Computed values

## AuSi [P63/mmc]
optB88-vdW results
θ_D from elastic constants: 156.7 K